Calculated properties

amorphous SiO2 with 4.1 OH per nm², RuO4 adsorbed on a full inhibitor layer of methanesulfonic acid (bound by MeSO3H + OH* → CH3SO3* + H2O; 3.4 per nm²), 1.45 nm² cell by transition-state theory on optB88-vdW//r²SCAN+rVV10 (remark: not checked against measurements; one patch of a glass that a learned potential made; the slab has a lower form; with estimated vibrations) -> Arrhenius E<sub>des</sub> for intact molecular desorption at 250 °C 0.48 eV, base-10 logarithm of the rate constant for desorption of the intact molecule in s⁻¹ at 150 °C 9.7, base-10 logarithm of the rate constant for desorption of the intact molecule in s⁻¹ at 250 °C 10.8, base-10 logarithm of the rate constant for desorption of the intact molecule in s⁻¹ at 350 °C 11.5
the reaction Ru(cyclo[CCHCHCHCHCH])* → Ru* + cyclo[CCHCHCHCHCH]* on Ru(0001) by optB88-vdW//rev-vdW-DF2 (remark: the same calculation in rev-vdW-DF2 missed its lab check) -> forward activation barrier from the adsorbed reactant 0.36 eV
indium gallium zinc oxide (InGaZnO<sub>4</sub>) [P2/m, monoclinic], complex of a vacant In site and W incorporated on the In sublattice, cation-ordered structure, lowest-energy configuration for each charge state by HSE06 (remark: the supercell may bias an open shell's anisotropy; not checked against measurements) -> lowest principal value of the elastic dipole tensor for q = -1, E<sub>F</sub> = E<sub>VBM</sub> (positive = expansive) -5.6 eV, intermediate principal component of the defect elastic dipole in charge state -1, Fermi energy at the valence-band maximum, positive for a defect that expands the host -4.7 eV, highest elastic dipole principal value for the defect with charge -1, Fermi level at the top of the valence band (expansion positive) 0.7 eV
bare Mo(110) surface, MoO2Br2 adsorbed on a full inhibitor layer of aniline (bound by aniline → C6H6N* + ½ H2; 2.6 per nm²), less one molecule per cell,, 1.54 nm² supercell by rev-vdW-DF2//r²SCAN+rVV10 (remark: not checked against measurements; its electronic state is in doubt) -> non-dissociative adsorption energy (negative if bound) -5.11 eV
bare (100)-oriented silicon surface with asymmetric dimers in a primitive (2×2) pattern, C atom (bonded to H and 2 C, and to Si of the surface) of intact adsorbed RuCp2, 0.85 nm⁻² coverage by r²SCAN ΔSCF on r²SCAN+rVV10 geometries (remark: its lab check passed, but had no case like this; partly dissociated, with a bond stretched by over 18%) -> C 1s binding energy (referenced to the vacuum level of the adsorbate-free surface, calibrated to one measured line) 289.20 eV
a-HfO<sub>2</sub> with a surface OH coverage of 6.7 per nm², methoxo(methyl)bis(methylcyclopentadienyl)hafnium adsorbed on a full inhibitor layer of butylphosphonic acid (bound by BuPO3H2 + OH* → PC4H10O3* + H2O; 3.3 per nm²), 1.19 nm² supercell by r²SCAN+rVV10 (remark: one patch of a glass that a learned potential made) -> nearest-neighbor distance from the molecule's O to inhibitor H 2.47 Å, z(Hf, precursor) − z(top heavy atom, undisturbed layer) 2.0 Å, net molecular charge in the adsorbed state (Bader partitioning) 0.02 e